First-principles data

At the r2SCAN + one-dimensional multiphonon theory with HSE06 coupling level, the point defect Mn<sub>Si</sub> in 4H-silicon carbide (on the quasi-cubic site of Si, net spin 3 μB at charge 0 and 4 μB at charge -1) (remark: the carrier changes its orbital on the way; from an extrapolated curve; other routes probably dominate; such values missed their lab check badly, and real capture can be far faster) shows a direct non-radiative multiphonon capture cross-section for electrons at room temperature, defect initially in charge state 0 of 1.4e-18 cm² and a hole capture cross section by direct multiphonon emission at room temperature for the defect in charge state -1 of 1.2e-18 cm².

At the HSE06 + one-dimensional multiphonon theory level, the point defect Au<sub>i</sub> in β-silicon nitride (net spin 0 μB at charge +1 and 1 μB at charge 0) (remark: other routes probably dominate; such values missed their lab check badly, and real capture can be far faster) shows a direct non-radiative multiphonon capture cross-section for electrons at room temperature, defect initially in charge state +1 of 3.9e-19 cm², a direct non-radiative multiphonon capture cross-section for electrons at 150 K, defect initially in charge state +1 of 4.1e-19 cm², a direct non-radiative multiphonon capture cross-section for electrons at 450 K, defect initially in charge state +1 of 6.8e-19 cm², an electron capture coefficient C<sub>n</sub> at room temperature by direct multiphonon capture, initial charge state +1 of 5.5e-12 cm³/s, a thermal activation energy of σ<sub>n</sub> near 300 K, electron capture at q = +1 of 0.02 eV and a hole capture cross section by direct multiphonon emission at room temperature for the defect in charge state 0 of 4.1e-24 cm².

At the HISS + one-dimensional multiphonon theory with HSE06 coupling level, the point defect Te<sub>O</sub> in monoclinic hafnium oxide (on the O site with 4 Hf neighbours at a mean 2.20 Å, net spin 0 μB at charge +6 and 1 μB at charge +5) (remark: it has rearranged away from the named sites; one charge is never the lowest (negative U); an unsure charge correction; one vibration describes it poorly; the host also self-traps holes; the repulsion is overstated; such values missed their lab check badly, and real capture can be far faster) shows a hole capture cross section by direct multiphonon emission at room temperature for the defect in charge state +5 of 5e-24 cm².

At the r2SCAN + one-dimensional multiphonon theory with HSE06 coupling level, the point defect Ga<sub>N</sub> in wurtzite gallium nitride (net spin 1 μB at charge +3 and 2 μB at charge +2, in a metastable form at charge +2) (remark: one charge is never the lowest (negative U); a lower electronic state was found; one vibration describes it poorly; the carrier changes its orbital on the way; the repulsion is overstated; such values missed their lab check badly, and real capture can be far faster) shows a hole capture cross section by direct multiphonon emission at room temperature for the defect in charge state +2 of 4.3e-19 cm².